DFT results

We ran DFT (LDA) on rhombohedral CoNi3 (space group R-3m, No. 166) (remark: doubtful: it includes the strain energy of another functional's geometry) and found that its ΔEf is 0.0 eV per atom.
When monoclinic Cd2Pb4SSe3Te2 (space group Cm, No. 8) is calculated with hybrid DFT (HSE06), the calculated band-gap energy is 0.8 eV.
We ran DFT (PBEsol) on monoclinic N2OTiZr (space group C2/m, No. 12) and found that its mh* (harmonic average over directions) is 0.344 m_0, its Hill shear modulus is 98.02 GPa, its VRH Young's modulus is 251.3 GPa, its maximum zone-centre vibrational frequency of the computational cell is 664.9 cm^-1, its Hill-averaged Poisson ratio is 0.282 and its polycrystalline longitudinal sound velocity is 7.973 km/s.
When tetragonal AgInO4Sn (space group I-4, No. 82) is calculated with hybrid DFT (HSE06), the calculated band-gap energy is 1.9 eV.